{"compound": "Mn₃CoO₈", "space_group": "P6₃mc", "method": "r2SCAN+U", "energy above the convex hull [meV per atom]": 92, "density [g/cm^3]": 4.94}